We ran HSE on Zn₆PtO₈ (space group Fm3̄m) and found that its net magnetic moment μ is 0.00 Bohr magnetons per atom. When ZrPbB (space group R3̄m) is calculated with GGA-PBEsol, the net magnetic moment μ is 0.00 Bohr magnetons per atom. When NaLaCuWO6 (space group P21/m) is calculated with HSE, the net magnetic moment μ is 0.00 Bohr magnetons per atom. When Sr₁₁GdBi₁₁Cu₁₂MgS₃₆ (space group Pm) is calculated with r²SCAN (remark: the magnetic order is undecided), the net magnetic moment μ is 0.10 Bohr magnetons per atom. We ran r2SCAN+rVV10 on Hf₃GeN₂ (space group P6₃/mmc) and found that its net magnetic moment μ is 0.00 Bohr magnetons per atom. We ran r2SCAN+rVV10 on Mg₃Sn₃Sb₂I₁₂ (space group P3m1) and found that its net magnetic moment μ is 0.00 Bohr magnetons per atom. We ran r2SCAN+rVV10 on Li₄MgIn₂SiTe₄Se₄ (space group P4̄2m) and found that its net magnetic moment μ is 0.00 Bohr magnetons per atom. We ran r²SCAN on Hf₅Ru₈In₅ (space group C2/m) and found that its net magnetic moment μ is 0.00 Bohr magnetons per atom. We ran r2SCAN+rVV10 on LiMg2InTe4 (space group I-42m) and found that its net magnetic moment μ is 0.00 Bohr magnetons per atom. We ran r²SCAN on Ti8Pt8GaGe4Si3 (space group I-4m2) and found that its net magnetic moment μ is 0.00 Bohr magnetons per atom. When Ag₁₄Sb₁₂O₃₇ (space group P1) is calculated with r²SCAN, the net magnetic moment μ is 0.00 Bohr magnetons per atom. When Ca5Pt3 (space group P63/mcm) is calculated with r²SCAN, the net magnetic moment μ is 0.00 Bohr magnetons per atom. When HfTi3Si4 (space group Pm) is calculated with r²SCAN, the net magnetic moment μ is 0.00 Bohr magnetons per atom. We ran r²SCAN on InAs3O9 (space group Cc) and found that its net magnetic moment μ is 0.00 Bohr magnetons per atom. We ran HSE on La₃IrO₆ (space group R3̄) and found that its net magnetic moment μ is 0.00 Bohr magnetons per atom. We ran r²SCAN on K₄Bi₃SbO₁₂ (space group R3) and found that its net magnetic moment μ is 0.00 Bohr magnetons per atom. We ran r²SCAN on SrLaSc₂O₅F (space group Cmc2₁) and found that its net magnetic moment μ is 0.00 Bohr magnetons per atom. When Al₃AsTe₃ (space group C222₁) is calculated with r2SCAN+rVV10, the net magnetic moment μ is 0.00 Bohr magnetons per atom. When BeSi₂C₃ (space group P6₃/mmc) is calculated with r²SCAN, the net magnetic moment μ is 0.00 Bohr magnetons per atom. We ran r2SCAN+rVV10 on Ag₂GaCrSe₄ (space group C2) and found that its net magnetic moment μ is 0.38 Bohr magnetons per atom. When ε-tantalum mononitride (space group P6̄2m) is calculated with revTPSS, the net magnetic moment μ is 0.00 Bohr magnetons per atom. When Ca₆Mg₂₃ (space group Fm3̄m) is calculated with BEEF-vdW, the net magnetic moment μ is 0.00 Bohr magnetons per atom. We ran r²SCAN on Hf₄Pd₇Zn₄ (space group P4̄3m) and found that its net magnetic moment μ is 0.00 Bohr magnetons per atom. When ScZrNb18V18C38 (space group R-3) is calculated with r²SCAN, the net magnetic moment μ is 0.00 Bohr magnetons per atom. We ran r²SCAN on TaNi4RhTe2 (space group I4/mmm) and found that its net magnetic moment μ is 0.00 Bohr magnetons per atom. When Co2FeTl (space group Cmcm) is calculated with r²SCAN, the net magnetic moment μ is 1.68 Bohr magnetons per atom. We ran r²SCAN on NaCu2VO4 (space group C2/c) and found that its net magnetic moment μ is 0.00 Bohr magnetons per atom. When zinc orthosilicate phase II is calculated with r²SCAN, the net magnetic moment μ is 0.00 Bohr magnetons per atom. When LuPtP (space group P6̄m2) is calculated with r²SCAN, the net magnetic moment μ is 0.00 Bohr magnetons per atom. We ran r2SCAN+rVV10 on thiospinel CuIr₂S₄ (space group Fd3̄m) and found that its net magnetic moment μ is 0.00 Bohr magnetons per atom. When ordered Mg₀.₅Cd₀.₅SiAs₂ (space group I4̄) is calculated with r2SCAN+rVV10, the net magnetic moment μ is 0.00 Bohr magnetons per atom. We ran r2SCAN+U on Ti₁₁IrO₂₄ (space group Pmmm) and found that its net magnetic moment μ is 0.00 Bohr magnetons per atom.